r2SCAN+rVV10 gives the (100) surface of CaMgGa2Al [I-4m2] (6.4 Å film) a WF of 3.97 eV.
DD-PBE0 predicts that orthorhombic K2NaFeO3 [Cmme, No. 67] has a calculated largest Eg near the Fermi energy of 4.456 eV, a calculated HOMO-LUMO gap of 4.456 eV and a largest atomic spin magnetic moment of 3.828 Bohr magnetons.
DFT (PBEsol) gives a L10 FeNi(110) slab (7.0 Å film) a surface energy per unit area of 2.76 J/m^2.
rev-vdW-DF2 predicts that trigonal SnPbGeBr6 [P312, No. 149] has an electron effective mass m* of 0.37 m0.
MACE-MPA-0 (machine-learned potential) predicts that tetragonal Ti2FePdSb2 [I-42d, No. 122] has a Voigt–Reuss–Hill shear modulus of 50.43 GPa, a VRH Young's modulus of 135.2 GPa, a c11 of 210.2 GPa, a c12 of 104.3 GPa, a c13 of 101.3 GPa and a c33 of 236.6 GPa.
MACE-MPA-0 (machine-learned potential) predicts that a rhombohedral RuRh2Co(11-20) slab [R-3m, No. 166] (6.6 Å film) has a surface energy per unit area of 2.40 J/m^2.
r2SCAN meta-GGA predicts that a neutral nitrogen interstitial in orthorhombic Sc3TiN4 [Cmmm, No. 65] (32-atom cell, from the pure elements) has a defect formation enthalpy ΔHf of 3.43 eV.
r2SCAN meta-GGA predicts that a η-Mn3N2(101) slab [I4/mmm, No. 139] (10.9 Å film) (remark: not the ground state) has a net magnetic moment μ of 2.11 μB/atom.
r2SCAN meta-GGA gives a (100)-oriented film of Mg2TaN3 (about 10 Å thick ({11-20} on the underlying hexagonal axes), with Ca for the outermost Mg) an IP of 3.01 eV.
DFT-LDA gives the (100) surface of ScRhAu2 [I4/mmm] (3.9 Å film) (remark: doubtful) a near-Fermi-level density of states (DOS, window half-width ≈ 0.2 eV) of 0.481 states/eV per atom.
DFT (PBEsol) predicts that trigonal HgPo [P3_121, No. 152] (remark: doubtful: the gap is so narrow that the bands may be crossed or inverted) has a calculated energy gap of 0.12 eV.
HSE06 hybrid DFT gives a neutral zinc-site vacancy in hexagonal ordered Mg0.875Zn0.125 [P-6m2, No. 187] (48-atom cell, Zn-rich) (remark: doubtful: it includes the strain energy of another functional's geometry) a defect formation enthalpy ΔHf of 0.94 eV.